Calculated properties

Q: What does r2SCAN with HSE06 band edges give for Ba on Zr's site in ZrSiO4 (I41/amd) (with the pure elements as reservoirs) (remark: not checked against measurements)?
A: The formation energy with the Fermi level at midgap is 6.73 eV and the energetically most favorable charge state, Fermi level halfway between VBM and CBM is -2 e.

Q: What does rev-vdW-DF2 with HSE06 band edges give for a bromine-on-antimony substitution in zinc blende GaSb (#216) (with the pure elements as reservoirs) (remark: an unsure finite-size correction; not checked against measurements)?
A: The formation energy with the Fermi level at midgap is 0.91 eV and the energetically most favorable charge state, Fermi level halfway between VBM and CBM is 1 e.

Q: What does rev-vdW-DF2 with HSE06 band edges give for an yttrium-on-indium substitution in InAlP2 (#115) (with the pure elements as reservoirs) (remark: not checked against measurements)?
A: The formation energy with the Fermi level at midgap is -1.05 eV and the energetically most favorable charge state, Fermi level halfway between VBM and CBM is 0.00 e.

Q: What does r2SCAN with HSE06 band edges give for an erbium-on-gallium substitution in GaAl3P4 (#215) (an ordered alloy, with the pure elements as reservoirs) (remark: the guest's 4f shell is frozen; not checked against measurements)?
A: The formation energy with the Fermi level at midgap is -0.50 eV and the energetically most favorable charge state, Fermi level halfway between VBM and CBM is 0.00 e.

Q: What does r2SCAN+rVV10 with HSE06 band edges give for a boron-on-lead substitution in rock salt PbSe (#225) (with the pure elements as reservoirs) (remark: not checked against measurements)?
A: The formation energy with the Fermi level at midgap is 2.44 eV and the energetically most favorable charge state, Fermi level halfway between VBM and CBM is 1 e.

Q: What does r2SCAN with HSE06 band edges give for a phosphorus-on-indium substitution in InAl3As4 (#215) (an ordered alloy, with the pure elements as reservoirs) (remark: not checked against measurements)?
A: The formation energy with the Fermi level at midgap is 2.54 eV and the energetically most favorable charge state, Fermi level halfway between VBM and CBM is 1 e.

Task: estimate the HSE06 result for a tantalum-on-antimony substitution in BiSbTe3 (#10) (an ordered alloy, with the pure elements as reservoirs) (remark: an unsure finite-size correction; a hybrid suits this metal reservoir poorly; not checked against measurements).
Answer: formation energy with the Fermi level at midgap -0.01 eV, energetically most favorable charge state, Fermi level halfway between VBM and CBM 2 e, formation energy E_f of the defect with charge +2 for a Fermi level at the top of the valence band -0.64 eV, formation energy E_f of the defect with charge +1 for a Fermi level at the top of the valence band -0.25 eV and formation energy E_f of the defect with charge 0 for a Fermi level at the top of the valence band 0.31 eV

Q: What does HSE06 give for a tin-on-arsenic substitution in Al8SbAs7 (#216) (an ordered alloy, on the 24g site with 4 Al neighbours at a mean 2.47 Å, with the pure elements as reservoirs) (remark: not checked against measurements)?
A: The formation energy with the Fermi level at midgap is 2.50 eV, the energetically most favorable charge state, Fermi level halfway between VBM and CBM is -1 e, the formation energy E_f of the defect with charge +1 for a Fermi level at the top of the valence band is 2.30 eV, the formation energy E_f of the defect with charge 0 for a Fermi level at the top of the valence band is 2.58 eV and the formation energy E_f of the defect with charge -1 for a Fermi level at the top of the valence band is 3.33 eV.

Q: What does r2SCAN with HSE06 band edges give for an antimony-on-lanthanum substitution in bixbyite La2O3 (on the 8a site with 6 O neighbours at a mean 2.45 Å, with the pure elements as reservoirs) (remark: not checked against measurements)?
A: The formation energy with the Fermi level at midgap is 5.80 eV and the energetically most favorable charge state, Fermi level halfway between VBM and CBM is 2 e.

Task: estimate the r2SCAN with HSE06 band edges result for a platinum-on-indium substitution in InAl7N8 (#8) (an ordered alloy, with the pure elements as reservoirs) (remark: not checked against measurements).
Answer: formation energy with the Fermi level at midgap 4.05 eV and energetically most favorable charge state, Fermi level halfway between VBM and CBM 0.00 e

Task: estimate the r2SCAN with HSE06 band edges result for an arsenic-on-lanthanum substitution in rhombohedral LaAlO3 (#167) (with the pure elements as reservoirs) (remark: not checked against measurements).
Answer: formation energy with the Fermi level at midgap 8.30 eV and energetically most favorable charge state, Fermi level halfway between VBM and CBM 0.00 e

Q: What does rev-vdW-DF2 with HSE06 band edges give for an interstitial titanium atom in cristobalite-like GeSe2 (#122) (with the pure elements as reservoirs) (remark: a lower state may be missing; not checked against measurements)?
A: The formation energy with the Fermi level at midgap is -0.42 eV and the energetically most favorable charge state, Fermi level halfway between VBM and CBM is -1 e.